Within r2SCAN+rVV10, polar Pca2₁ HfO₂ with cation-site fractions of 6.25% Ba and 6.25% W (stress-free, one quasi-random Hf28Ba2W2O64 cell) is found to have an average effective coordination number of Ba of 7.0, a d_mean(Ba), bond length of 2.498 Å, an average effective coordination number of Hf of 6.5, a d_mean(Hf), bond length of 2.130 Å, an average effective coordination number of W of 6.0 and a d_mean(W), bond length of 1.960 Å.